First-principles data

[HISS] Nb3TeCl7 [P-3m1]: computed band gap = 2.0 eV
[rev-vdW-DF2] orthorhombic Ga3Pt4YLa2 [No. 21], neutral point defect Y_La, 30-atom supercell, elemental reference states (remark: doubtful: it includes the strain energy of another functional's geometry): formation energy = 0.0 eV
[SOGGA] orthorhombic Co3Ir3WNb [No. 38], point defect Ru_Ir (site 1 of 2), sublattice concentration 1/12 (remark: doubtful: it includes the strain energy of another functional's geometry): substitution energy = 0.5 eV
[DFT-PBEsol] tetragonal Al2PdPtLa [No. 129], (100) facet, 4.4 Å thin film: computed band gap = 0.0 eV
[DFT-HSE06] orthorhombic Al4GaN5 [No. 71]: volume = 8 Å³ per atom
[DFT-HSE06] orthorhombic Sr2OTe [No. 63], (110) facet, 8.1 Å thin film: surface energy = 0.6 J/m²
[r2SCAN+rVV10] La4Te3S [R-3m], (11-20) surface, 4.4 Å film (remark: doubtful: it includes the strain energy of another functional's geometry): surface energy = 0.9 J/m²
[DFT (LDA)] tetragonal AgCl [No. 136], (100) facet, 7.1 Å thin film: electron affinity = 4.9 eV [experimental value: AgCl (Fm-3m): electron affinity = 3 eV]
[DFT-HSE06] InAlAsSb [P-4m2], neutral As vacancy, 32-atom cell, from the pure elements (remark: doubtful: it includes the strain energy of another functional's geometry): formation energy = 3.5 eV
[DFT-PBEsol] monoclinic SnPt6Ba2Ge [No. 12], neutral point defect H_i, 30-atom supercell, elemental reference states: formation energy = -0.1 eV
[r2SCAN+SOC] orthorhombic SrBaSi [No. 62], (100) facet, 4.2 Å thin film: ionization potential = 2.2 eV
[DFT-PBEsol] tetragonal Ti4O5 [No. 87], point defect Ag_Ti, sublattice concentration 1/16: substitution energy = 5.0 eV
[DFT-r2SCAN] tetragonal Mg2SrBaSi2 [No. 99], point defect P_Si (site 2 of 2), sublattice concentration 1/16: substitution energy = -1.3 eV
[DFT-r2SCAN] rhombohedral InCuPd2Sc4 [No. 166], (10-10) facet, 6.8 Å thin film: work function = 3.5 eV
[r2SCAN+D3(BJ)] monoclinic Sn2SSe3 [No. 10], nanosheet, layer count 2: ionization potential = 6.3 eV
[r2SCAN+D3(BJ)] tetragonal Cu2CaSb2O4Se2 [No. 139], neutral point defect Se_i, 44-site supercell: density of states within about 0.4 eV of the Fermi level = 0.267 states/eV per atom
[DFT-HSE06] rhombohedral RhNaSe2 [No. 160] (remark: doubtful: it includes the strain energy of another functional's geometry): formation energy = -0.9 eV per atom
[DFT-r2SCAN] cubic NiSc [No. 221], (110) facet, 8.8 Å thin film: density of states within about 0.2 eV of the Fermi level = 0.560 states/eV per atom
[DFT-PBEsol] Fe9Pt2Ni [P4/mmm], neutral Ni vacancy, 48-atom cell: mean outward shift of the defect site's first shell of neighbours = -0.046 Å, largest shift of a host atom = 0.089 Å
[DFT-PBEsol] Sc6RhAs2 [P-62m], (10-10) surface, 19.0 Å film: density of states within about 0.2 eV of the Fermi level = 1.244 states/eV per atom
[optB86b-vdW] tetragonal NbZrN [No. 129], (101) facet, 9.1 Å thin film: work function = 4.1 eV
[DFT-r2SCAN] ZnSnSb2 [I-42d], Cd substituting for Zn, 1 in 8: computed gap between filled and empty levels = 0.093 eV
[DFT-r2SCAN] orthorhombic NbYN2 [No. 62], neutral point defect V_N (next to 2 Nb), 32-site supercell: density of states within about 0.4 eV of the Fermi level = 0.320 states/eV per atom
[PET-MAD-S 1.6 (machine-learned potential)] orthorhombic Ag8Sc2Ca3SrGe6 [No. 42]: bulk modulus = 65 GPa
[PBEsol+DMFT] CsCr5S8 [C2/m], Cl substituting for S (site 1 of 4), 6.25% Cl (remark: not the ground state): largest lasting moment of a d shell in the paramagnet = 3.699 μB, largest instantaneous moment of a d shell = 3.848 μB
[DFT-r2SCAN] Ca2CdAs2 [Cmc21], (010) surface, 16.2 Å film: electron affinity = 2.4 eV
[HSE03] orthorhombic AlIn3ScN5 [No. 44]: computed smallest direct gap = 1.378 eV
[DFT-HSE06] Ag3TaSSe3 [R3m], Au substituting for Ag, 1 in 12: lattice constant a = 8.709 Å, lattice constant c = 11.06 Å, mean distance from the doped site to its 4 nearest neighbours = 2.587 Å, change in volume per atom = -0.811 %
[DFT-r2SCAN] monoclinic AlIn2BSb4 [No. 8], (010) facet, 6.4 Å thin film: surface energy = 0.4 J/m²
[DFT-PBEsol] cubic Hg3CdS4 [No. 221] (remark: doubtful: the cell and its end members may not have kept one structure): energy of mixing from CdS and HgS in the Fm-3m structure = 4.371 meV/atom
[PBEsol+DMFT] PtNi2 [C2/m], (100) surface, 7.7 Å film: largest lasting moment of a d shell in the paramagnet = 0.763 μB, largest instantaneous moment of a d shell = 1.067 μB, mass enhancement of the quasiparticles = 2.275
[PET-MAD-S 1.6 (machine-learned potential)] monoclinic Ga3AlBa2Se8 [No. 6]: volume = 29 Å³ per atom